Computed values

r2SCAN+rVV10 gives C15H15I2NO4S2 in P-1 a nearest-neighbour bond length d(C–H) of 1.09 Å, a nearest-neighbour bond length d(C–O) of 1.35 Å, a smallest carbon–carbon separation d_min of 1.37 Å, a nearest-neighbour bond length d(C–N) of 1.45 Å, a nearest-neighbour bond length d(C–S) of 1.72 Å and a nearest-neighbour bond length d(C–I) of 2.06 Å.